{"compound": "cubic InAs", "space_group": "F-43m, No. 216", "system": "shear plane (001), shear direction [100], remaining stresses zero", "method": "DFT (PBEsol)", "true stress in shear at 21% strain [GPa]": 6.60, "true stress in shear at 24.5% strain [GPa]": 7.06, "true stress in shear at 26.9% strain [GPa]": 7.17, "true stress in shear at 28% strain [GPa]": 7.15, "true stress in shear at 28.9% strain [GPa]": 7.09, "true stress in shear at 29.8% strain [GPa]": 6.83}
{"compound": "cubic SiC", "space_group": "F-43m, No. 216", "system": "shear plane (001), shear direction [100], remaining stresses zero", "method": "RPBE", "true stress in shear at 21% strain [GPa]": 43.4, "true stress in shear at 24.5% strain [GPa]": 48.2, "true stress in shear at 28% strain [GPa]": 52.0, "true stress in shear at 31.5% strain [GPa]": 55.5, "true stress in shear at 35% strain [GPa]": 58.6, "true stress in shear at 35.9% strain [GPa]": 59.4}
{"compound": "AlAs", "space_group": "F-43m", "system": "under a constant hydrostatic pressure of 8 GPa, in shear on (111) along [11-2], other stresses relaxed, stress and strain counted from the hydrostatic state", "method": "r2SCAN meta-GGA", "true stress in shear at 42% strain [GPa]": 4.60}
{"compound": "Ge", "space_group": "Fd-3m, No. 227", "system": "ordered alloy with Se substituting for 1 of 16 Ge atoms, neutral Ge15Se supercell, space group F-43m, (111)[11-2] shear, all other stress components relaxed", "method": "DFT (PBEsol)", "true stress in shear at 21% strain [GPa]": 2.75, "true stress in shear at 24.5% strain [GPa]": 3.06, "true stress in shear at 28% strain [GPa]": 3.23, "true stress in shear at 29.9% strain [GPa]": 3.23, "true stress in shear at 31.5% strain [GPa]": 3.23, "true stress in shear at 35% strain [GPa]": 3.10}
{"compound": "Al3Sc", "space_group": "Pm-3m", "system": "L12 structure, in shear on (110) along [1-10], other stresses relaxed", "method": "DFT (PBEsol)", "true stress in shear at 1.4% strain [GPa]": 1.10, "true stress in shear at 3.5% strain [GPa]": 2.70, "true stress in shear at 7% strain [GPa]": 5.12, "true stress in shear at 10.5% strain [GPa]": 7.14, "true stress in shear at 14% strain [GPa]": 8.66, "true stress in shear at 17.5% strain [GPa]": 9.48}
{"compound": "hexagonal WC", "space_group": "P-6m2, No. 187", "system": "WC-type crystal, [-1-123] shear loading on (11-22), cell otherwise free to relax", "method": "RPBE", "true stress in shear at 1.4% strain [GPa]": 4.32, "true stress in shear at 3.5% strain [GPa]": 11.0, "true stress in shear at 7% strain [GPa]": 22.5, "true stress in shear at 10.5% strain [GPa]": 33.8, "true stress in shear at 14% strain [GPa]": 44.8, "true stress in shear at 17.5% strain [GPa]": 55.1}